Computed values

- rhombohedral Hf$_{2}$MoS$_{6}$ (space group R$\bar{3}$, No. 148), under 2 GPa pressure: rev-vdW-DF2 spectral reflectance at 589 nm 41.52 %, refractive index at a wavelength of 589 nm 2.666, refractive index at a wavelength of 193 nm 2.350, imaginary refractive index (193 nm) 1.787
- triclinic Pb$_{5}$SiO$_{8}$ (space group P$\bar{1}$, No. 2): r2SCAN+rVV10 (remark: doubtful) harmonic average of the effective mass of holes over crystal directions 1.089 m₀
- rhombohedral SrCrF$_{6}$ (space group R$\bar{3}$m, No. 166): DFT-LDA density of states N(E) averaged over approximately E$_{F}$ ± 0.2 eV 0.881 states/eV per atom, DOS spin polarization near E$_{F}$ 100 %, largest local spin magnetic moment μ$_{spin}$ 1.862 Bohr magnetons, arithmetic mean of the Voigt and Reuss shear moduli 38.90 GPa, modulus of elasticity (Hill average) 102.9 GPa, C$_{11}$ 158.0 GPa
- MoIr3 (space group P63/mmc), -0.5% biaxial strain in the (0001) plane: WC (remark: doubtful: the average over energy may be far from the value at the Fermi level itself, and can even change the other way) density of states N(E) averaged over approximately E$_{F}$ ± 0.2 eV 0.592 states/eV per atom
- rhombohedral Sc$_{3}$C$_{2}$ (space group R$\bar{3}$m, No. 166), under 5 GPa pressure: r²SCAN mean atomic volume 16 Å^3/atom
- cubic Sr$_{6}$TaO$_{8}$ (space group Fm$\bar{3}$m, No. 225), -2% (001) biaxial strain: r²SCAN mean atomic volume 17 Å^3/atom
- rhombohedral Ti$_{4}$MoC$_{2}$N$_{3}$ (space group R3m, No. 160): PBEsol+DMFT largest paramagnetic-state d-shell local moment at long times 0.193 Bohr magnetons, maximum short-time (τ = 0) d-shell moment 1.677 Bohr magnetons, quasiparticle mass renormalization 1.147
- rhombohedral LaTlSe$_{2}$ (space group R$\bar{3}$m, No. 166): r²SCAN ΔH$_{f}$ -1.7 eV per atom